Formula  Space group  Functional  Shear modulus [GPa]  Young's modulus [GPa]  Poisson ratio  Density [g/cm³]  Hydrostatic bulk modulus [GPa]  Universal anisotropy index  experiment
Sc4MgRuGa2  R-3m  DFT-r2SCAN  43.6  112  0.29  4.91  87.0  1.4  -
BeP2  #92  DFT-r2SCAN  65.9  158  0.20  2.39  87.3  0.21  BeP2 (phase not stated): density = 2.49 g/cm³